Crystal, Space group, Method, Bulk modulus [GPa]
LaBi8Fe7B16O48, R-3, r²SCAN+U, 144
Fe2MnTi2Si, Cmcm, r2SCAN meta-GGA, 148
HfMgS2, P63/mmc, r2SCAN meta-GGA, 114
Cu2SrGeSe4, Ama2, r²SCAN+rVV10, 50